Computed values

Ca₁₃Sr₃ [Amm2, orthorhombic]
functional: r2SCAN
shear modulus: 8.4 GPa
Young's modulus: 21.6 GPa
Poisson ratio: 0.28
density: 1.79 g/cm³
hydrostatic bulk modulus: 16.4 GPa
universal anisotropy index: 3.8

Rh7Te [Fm-3m]
functional: r2SCAN
shear modulus: 119 GPa
Young's modulus: 307 GPa
Poisson ratio: 0.29
density: 12.2 g/cm³
hydrostatic bulk modulus: 249 GPa
universal anisotropy index: 0.25

Ga₃Mn [P4₂/mnm, tetragonal]
functional: r2SCAN
shear modulus: 57.8 GPa
Young's modulus: 140 GPa
Poisson ratio: 0.21
density: 6.61 g/cm³
hydrostatic bulk modulus: 80.9 GPa
universal anisotropy index: 0.62

IrMn₂S₆ [P1̄, triclinic]
functional: r2SCAN+rVV10
shear modulus: 24.5 GPa
Young's modulus: 61.6 GPa
Poisson ratio: 0.26
density: 4.91 g/cm³
hydrostatic bulk modulus: 32.1 GPa
universal anisotropy index: 6.3